Calculated properties

compound; space group; functional; remark; atomic volume [Å³ per atom]
Zr2Hf2C3; No. 2; DFT-PBEsol; doubtful: it relaxed to a cell whose proportions differ from the given one's by over 8%; 14.3